DFT results

The (001) surface of Zr2Be2Zn (P4/mbm) (slab: large) was studied in the study of adsorption in BEEF-vdW (on RPBE's structures), where its BEEF-vdW ensemble uncertainty in the H adsorption energy equals 0.08 eV. Within the study of adsorption in BEEF-vdW (on RPBE's structures), the (10-10) surface of Nb3AlC2 (niobium aluminum carbide) (P63/mmc) is found to have a BEEF-vdW ensemble uncertainty in the H adsorption energy of 0.09 eV, a standard deviation σ_BEEF of the binding energy of adsorbed OH of 0.20 eV and a BEEF-vdW error estimate for the adsorption energy of H relative to that of OH of 0.13 eV. The (001) surface of Co2Ir intermetallic (Cmcm) (slab: large) was studied in the study of adsorption in BEEF-vdW (on RPBE's structures), where its BEEF-vdW ensemble uncertainty in the H adsorption energy equals 0.08 eV. Within the study of adsorption in BEEF-vdW (on RPBE's structures), the (111) surface of Cu3Au-type VPt3 is found to have a BEEF-vdW ensemble uncertainty in the H adsorption energy of 0.10 eV, a BEEF-vdW ensemble uncertainty in the O adsorption energy of 0.27 eV and a BEEF-vdW ensemble uncertainty in the adsorption energy difference between H and O of 0.33 eV.